DFT results

MeCHO adsorbed on amorphous SiO2 with 4.1 OH per nm², adsorbed without dissociation, 0.69/nm² by HSE06-D3//r2SCAN+rVV10 (remark: the same calculation in r2SCAN+rVV10 missed its lab check; one small patch, and a learned potential made the glass; the surface is metastable, as it has a lower form; at best metastable, as a reacted form is lower in r2SCAN+rVV10) → adsorption energy E_ads (negative = exothermic) -1.01 eV